Calculated properties

optB88-vdW//rev-vdW-DF2 predicts that the reaction MoOCl4* + Si* → MoOCl3* + SiCl* on Mo(321) (remark: the same calculation in rev-vdW-DF2 missed its lab check; close to its periodic image, so may depend on the cell's size; only an estimate, as no saddle converged; further bonds break past the saddle) has an E_TS − E_IS, with the reactants adsorbed separately as the initial state of 0.28 eV.

rev-vdW-DF2 predicts that the H2* + O* -> OH* + H* step on the Ru(10-15) slab (remark: this method missed its lab check) has an E_TS − E_IS, with the reactants adsorbed separately as the initial state of 0.91 eV.